crystal  symmetry  method  formation energy [eV/atom]
L21 GaCu₂Sc  -  PET-OMAD-S (machine-learned potential)  -0.41
Ag₄Pd₃  Immm  WC  -0.04